Calculated properties

Within r2SCAN+U, NaNd₃MnTi₃O₁₂ (P1, #1) is found to have a theoretical density of 5.87 g/cc and an energy above the convex hull of competing phases of 7 meV atom⁻¹.
Within DFT-r2SCAN, indium vanadate (Cmcm, #63) is found to have a theoretical density of 4.69 g/cc, an energy above the convex hull of competing phases of -44 meV atom⁻¹ and an energy of cohesion of 5.33 eV atom⁻¹. When InVO4 (phase not stated) is measured, the density is 4.61 g/cm³ (crystalline phase).